CH3CH2CH3* dissociation to CH3CH2CH2* + H* at the (110) surface of molybdenum by r2SCAN+rVV10//rev-vdW-DF2 (remark: not checked against measurements) => reaction energy (each species adsorbed separately) -0.92 eV